r2SCAN+rVV10 gives the band of the bend of OH bonded to Si (mixed with the Si-O stretch of OH bonded to Si; motion of the slab's own bonds; the 3rd highest in wavenumber of 3 such; one mode per cell) at the reacting site before the step O-H* + Si(nPr)(OMe)3 → O-Si(nPr)(OMe)2* + MeOH on a-SiO₂ terminated by OH at an areal density of 4.1 nm⁻² (1.5 nm² supercell) (remark: one small patch, and a learned potential made the glass; less sure, as it couples to atoms that were held) a weight of the assigned motion in the band of 62 %.
r2SCAN+rVV10 predicts that the band of the wag of SiH2 bonded to two Si (mixed with the twist of SiH2 bonded to two Si; one mode per cell) at the reacting site after the step Si2H6(g) → Si2H5* + H* (at the two atoms of one dimer (bare Si and bare Si)) on otherwise hydrogen-saturated 2×1 silicon (001) surface (2.4 nm² supercell) (remark: the product may have lower forms) has a weight of the assigned motion in the band of 63 %.
r2SCAN+rVV10 predicts that the band of the antisymmetric Al-F stretch of F bonded to two Al (mixed with the motion of the slab's own bonds; one mode per cell) on amorphous Al₂O₃ with a surface fluorine concentration of 7.2 at./nm² (1.1 nm² supercell) (remark: one small patch, and a learned potential made the glass; less sure, as it couples to atoms that were held) has a weight of the assigned motion in the band of 66 %.
r2SCAN+rVV10 predicts that the band of the antisymmetric Mo-F stretch of F bonded to Mo (2 modes per cell) at the reacting site after the step N-MoF5* + N2H4 → N-MoF4(NHNH2)* + HF (earlier: MoF6 binds at N-H and loses F as HF; one surface proton had also moved) on β-Si₃N₄(0001) with 6.0 NH₂/nm² and 6.0 NH/nm² (1.5 nm² supercell) (remark: the product may have lower forms; less sure, as it couples to atoms that were held) has a weight of the assigned motion in the band of 68 %.